Computed values

crystal; symmetry; system; experiment; functional; remark; result
Mo2Te3S; Cm, No. 8; P_Te (site 3 of 6), 8.33% P; -; revTPSS; -; calculated energy gap between occupied and unoccupied states 0.000 eV
GaZnMg14; Amm2, No. 38; Cu_Mg (site 7 of 7), 1 in 28; -; GGA-PBE; -; "lattice parameter a 9.994 angstrom; lattice constant b 6.331 angstrom; cell parameter along the c axis 10.79 angstrom; ⟨d⟩ from the doped site to its 12 NNs 3.035 angstrom; relative change in volume per atom -2.217 %"
CrV4Ta; F-43m, No. 216; Nb_Ta, 1 in 4; -; r²SCAN; -; DOS near EF (about ±0.4 eV) 0.612 states/eV per atom
MnPS3; C2/m, No. 12; nanosheet, 2 layers; -; LDA; not the ground state; highest spin magnetic moment among all atomic sites 4.029 μB
Pb2Ca6NSe; Fm-3m, No. 225; S_Se, 1 in 4; -; GGA-PBEsol; -; substitution energy -0.70 eV
ZnS; -; (10-10)-oriented film, about 10 Å thick, with Te for the outermost S; -; GGA-PBEsol; -; ionization potential (IP) 4.36 eV
ZrO2; Pnma, No. 62; (0 1 0) facet, 4.0 Å film; ZrO2 (monoclinic, P21/c): mean surface energy 3.4 J/m² (surface enthalpy, anhydrous surface, averaged over facets, calorimetry on nanoparticles); GGA-PBEsol; -; surface energy 0.55 J/m2
TiSi2-type TiGe2; -; neutral V_Ti, 36-atom cell, Ge-rich; -; r2SCAN+D3(BJ)-ATM; doubtful: it includes the strain energy of another functional's geometry; E_form 2.14 eV
FeRuCTe; Pmn2_1, No. 31; -; -; GGA-PBE; doubtful: it includes the strain energy of another functional's geometry; formation energy per atom 0.28 eV atom⁻¹
HfZrO4; I41/a; neutral Hf vacancy, 24-atom cell; -; GGA-PBE; -; "mean outward relaxation of the nearest neighbours around the defect 0.268 angstrom; maximum host-atom displacement Δr_max 0.357 angstrom"
rutile HfO2; -; (0 0 1) facet, 14.6 Å film; -; GGA-PBE; -; "average nearest-neighbour interatomic distance 2.030 angstrom; extent of the slab's atomic coordinates along the surface normal 12.97 angstrom; shortest interatomic distance 1.942 angstrom"
TiZrN2; P4/mmm, No. 123; -; -; GGA-PBE; -; DOS near EF (about ±0.4 eV) 0.424 states/eV per atom
Ru2PtNi; Cm; -; -; GGA-PBEsol; -; shortest interatomic distance 2.567 angstrom
ZnCd3S4; P3m1, No. 156; P_S (site 1 of 4), under -2.4% of biaxial strain in the (0001) plane (on the ordered crystal's own axes), 25% P; -; LDA+U; -; calculated energy gap between occupied and unoccupied states 0.000 eV
VSSe; P3m1, No. 156; -; -; PBE+D3(BJ); -; formation energy per atom -0.84 eV atom⁻¹
Al3Ga5As8; P3m1, No. 156; neutral As_Ga (site 2 of 5), 48-atom cell; -; HSE06@PBE; doubtful; calculated max. energy gap near EF 0.683 eV
Ga2In2As3Sb; R3m, No. 160; Sn_In (next to 4 As), 1 in 8; -; GGA-PBEsol; -; "lattice parameter a 4.253 angstrom; cell parameter along the c axis 41.62 angstrom; ⟨d⟩ from the doped site to its 4 NNs 2.650 angstrom; relative change in volume per atom 0.865 %"
H2MnO2; -; nanosheet; -; LDA; -; highest spin magnetic moment among all atomic sites 4.825 μB
wurtzite SiGe; P63mc; (11-20) surface, 7.9 Å film, hydrogen-capped; -; r²SCAN; -; conduction band minimum below the vacuum level 2.89 eV
Ru4Nb3Ta; Cmmm, No. 65; -; -; GGA-PBEsol; -; "lattice parameter a 6.808 angstrom; lattice constant b 11.89 angstrom; cell parameter along the c axis 3.054 angstrom; density ρ 11.61 g cm⁻³; average nearest-neighbour interatomic distance 2.658 angstrom; shortest interatomic distance 2.628 angstrom"
TaV2AsS6; Cm, No. 8; nanosheet, 1 layer; -; PBE+D3(BJ); doubtful; ionization potential (IP) 3.80 eV
BaMgC2O6; R-3m; (11-20) surface, 10.1 Å film; -; MACE-MPA-0 (machine-learned potential); -; surface energy 0.81 J/m2
NbO2; C2/m, No. 12; (0 0 1) facet, 6.3 Å film; -; GGA-PBEsol; -; vacuum work function 2.54 eV
SnAl2O4; Ama2; -; -; GGA-PBEsol; -; "density ρ 4.020 g cm⁻³; average nearest-neighbour interatomic distance 1.812 angstrom; lattice parameter a 8.324 angstrom; lattice constant b 9.338 angstrom; cell parameter along the c axis 5.031 angstrom; mean separation ⟨d⟩ between tin and its 3 closest neighbors 2.215 angstrom"